First-principles data

With HSE06 hybrid DFT, we obtain for a neutral In vacancy in a sheet of InSb2Se (36-atom cell) an average DOS within approximately ±0.4 eV of the Fermi level of 0.309 states/eV per atom.